DFT results

DFT-HSE06 run on diamond-cubic germanium (space group Fd-3m), N_Ge, net spin 1 μB at charge 0 and 0 μB at charge -1, in a metastable form at charge 0 finished: acceptor ionization energy (0/−1) = 0.36 eV, charge-state transition level (0/−1) under the CBM = 0.43 eV
one-shot HSE06 on r²SCAN+rVV10 orbitals and geometries run on unsupported 5-cation-layer HfO2 (111) slab cleaved from the monoclinic P21/c phase, with 3 HCl taken up on each face per 49 Å² cell (remark: not checked against measurements; sensitive to the arrangement of H) finished: ionization energy shift with respect to the bare film (referenced to the bulk band edge, average of both faces) = 0.89 eV
r²SCAN+rVV10//rev-vdW-DF2 run on decomposition of surface-bound CH2CCHC(CH2)OH to surface-bound CH2CCHC(CH2)O and hydrogen adatom on Mo(111) (remark: the same calculation in rev-vdW-DF2 missed its lab check) finished: forward activation barrier from the adsorbed reactant = 0.17 eV, TS energy vs. gas-phase reactant = -4.24 eV
RPBE//rev-vdW-DF2 run on Al(C2H5)3Cl* dissociation into Al(C2H5)2Cl* and C2H5* on the Al/Ni-terminated NiAl(110) surface finished: forward activation barrier from the adsorbed reactant = 0.38 eV